| compound | system | method | remark | apparent barrier (transition state vs. separated reactants) [eV] | reaction energy with the products still adsorbed, referenced to the separated reactants [eV] | overall energy change of reaction from isolated reactants to isolated products [eV] |
|---|---|---|---|---|---|---|
| SiOCH model surface of methylated a-SiO₂ (2.8 Si-CH₃/nm², 1.4 OH/nm²) | reaction [C2H3O2]* + Ru(acac)2(CO)2 → [C2H3O2]Ru(acac)2(CO)* + CO (Ru(acac)2(CO)2 = bis(acetylacetonato)dicarbonylruthenium) at a full inhibitor layer of acetic acid (bound by AcOH + OH* → C2H3O2* + H2O; 0.7 per nm²), 1.45 nm² cell | optB88-vdW//r²SCAN+rVV10 | not checked against measurements; one patch of a glass that a learned potential made; the slab may have a lower form | 1.58 | 0.44 | 0.69 |